Computed values

crystal  space group  system  method  remark  result
CdHg3Te4  I-42m  -  optPBE-vdW  -  lowest zone-center optical phonon frequency (negative if imaginary) 12.77 cm-1
ordered Hg0.5Zn0.5Se  Cm, monoclinic  under 4 GPa  PBEsol  without LO-TO splitting  top zone-centre optical mode 242 cm-1
PbGe3O8  P2/m, monoclinic  -  PBEsol+U  -  electron effective mass 0.20 m_0
Zn3NF3  Pm-3m, cubic  -  r2SCAN  -  electron effective mass 0.29 m_0
ZnCd4STe4  R3m, rhombohedral  -  r2SCAN0  -  calculated VBM–CBM gap 2.08 eV
AgSrO2  P4/mmm, tetragonal  -  BEEF-vdW  -  electronic density of states near the Fermi level (within about 0.2 eV) 0.173 states/eV per atom; average v_F 7.600 10⁵ m/s; Hill shear modulus 43.59 GPa; Young's modulus (Voigt–Reuss–Hill average) 111.9 GPa; elastic stiffness constant C11 222.2 GPa; elastic stiffness constant C12 93.86 GPa
TlGa2AlAs4  I-42m  -  WC  -  formation energy -0.22 eV atom⁻¹
RuIrGa2  Fm-3m  -  WC  doubtful  average v_F 7.076 10⁵ m/s
BaMg4Ga2Sn  P4/mmm  -  PET-OMAD-S (machine-learned potential)  -  Hill shear modulus 26.16 GPa; Young's modulus (Voigt–Reuss–Hill average) 64.20 GPa; elastic stiffness constant C11 70.45 GPa; elastic stiffness constant C12 21.26 GPa; elastic stiffness constant C13 25.62 GPa; elastic stiffness constant C33 66.95 GPa
AlPtMo3Ti3  R3, rhombohedral  -  TM  -  volume 15.5 Å^3/atom
RhIrRuW  Pmmm, orthorhombic  -  r2SCAN  -  D_calc 16.98 g/cm^3; average nearest-neighbor distance 2.702 Å; unit-cell edge length a 3.808 Å; unit-cell edge length b 3.834 Å; c-axis length 3.887 Å; mean distance between the rhodium site and the 12 closest atoms 2.717 Å
MoRbTeO6  P312, trigonal  -  PBEsol  -  incompressibility 48 GPa
Y3AsTe2  P-3m1, trigonal  (0001) in-plane biaxial strain of +1.5%  HISS+SOC  -  electronic density of states near the Fermi level (within about 0.2 eV) 0.381 states/eV per atom; elastic strain energy 4.190 meV atom⁻¹; mean in-plane normal stress in the tension-positive convention 1.596 GPa
Li4BaAs2  R-3m, rhombohedral  -  PET-OMat-S (machine-learned potential)  without LO-TO splitting  top zone-centre optical mode 390 cm-1
La2Mn2O3Te2  Immm  -  PBEsol  -  Hill shear modulus 41.74 GPa; Young's modulus (Voigt–Reuss–Hill average) 104.4 GPa; largest local spin magnetic moment μ_spin 3.721 μ_B; ν (Hill average) 0.251; longitudinal wave speed c_L in a polycrystal 4.322 km/s; aggregate shear-wave velocity V_S 2.494 km/s
TeSe2  C2, monoclinic  -1% axial strain in the [010] direction  HSE06+D3  without LO-TO splitting  top zone-centre optical mode 238 cm-1
BaSnN2  P4/nmm  -  PBEsol  -  volume 17.6 Å^3/atom
Au5Co  Cmmm, orthorhombic  -  AM05  not the ground state; doubtful: it relaxed to a cell whose proportions differ from the given one's by over 8%  electronic density of states near the Fermi level (within about 0.2 eV) 1.151 states/eV per atom; degree of spin polarisation around E_F -75.33 %; largest local spin magnetic moment μ_spin 1.772 μ_B
Ti4PAsBiSb  P2/m, monoclinic  (001) in-plane biaxial strain of +1.5%  r2SCAN  -  electronic density of states near the Fermi level (within about 0.2 eV) 0.620 states/eV per atom; elastic strain energy 4.224 meV atom⁻¹; mean in-plane normal stress in the tension-positive convention 2.375 GPa
WRh2  Immm  -  MS-PBEl  -  volume 14.3 Å^3/atom
GaSrBa  F-43m, cubic  -  PET-MAD-S 1.6 (machine-learned potential)  without LO-TO splitting  top zone-centre optical mode 102 cm-1
Ga4InMgSe8  F-43m, cubic  -  MS-PBEl  -  electronic density of states near the Fermi level (within about 0.4 eV) 0.207 states/eV per atom
PtIrNiV  Pmmm, orthorhombic  -  r2SCAN  doubtful; without LO-TO splitting  top zone-centre optical mode 244 cm-1
MgCs2I3Br  Immm, orthorhombic  -  PET-OMAD-S (machine-learned potential)  -  formation energy -1.57 eV atom⁻¹
Al3PdCo2  P-3m1, trigonal  -  r2SCAN+SOC  -  magnetic moment per atom 0.28 μ_B/atom
Mn2CuAs2O8  P-1, triclinic  -  r2SCAN+rVV10  -  largest local spin magnetic moment μ_spin 4.300 μ_B
HgGe2Sn2Te5  Imm2, orthorhombic  -  v2-sregTM  -  electronic density of states near the Fermi level (within about 0.2 eV) 0.283 states/eV per atom
Fr2PdH6  Fm-3m  -  r2SCAN+SOC  -  formation energy -0.26 eV atom⁻¹
Al  Fm-3m, cubic  +2.25% [001]/[110] shear strain  HSE12s  -  electronic density of states near the Fermi level (within about 0.2 eV) 0.348 states/eV per atom; average v_F 15.88 10⁵ m/s
TaSc2LiO6  R3, rhombohedral  (0001) in-plane biaxial strain of +0.75%  HSE06  -  strain perpendicular to the (0001) plane -0.434 %
Lu2BiAsO8  C2  +2.4% biaxial strain in the (001) plane  r2SCAN+rVV10  doubtful: the cells may differ in a second way, such as a distortion that only some of them made, so their differences needn't come from the stated change  volume 12.2 Å^3/atom
Ni3PdSi4  Amm2, orthorhombic  (100) in-plane biaxial strain of -2%  SevenNet-0 (machine-learned potential)  -  elastic strain energy 4.678 meV atom⁻¹; mean in-plane normal stress in the tension-positive convention -3.269 GPa